First-principles data

Crystal  Case  Method  Remark  r_min(E = 1 eV) [Å]  r_min(E = 3 eV) [Å]
isolated system of one neutral iron atom and one neutral krypton atom  lowest electronic state found, head-on collision, vs. center-of-mass energy  scalar-relativistic MP2  not checked against measurements; less sure, as one determinant describes the pair poorly  2.348  1.910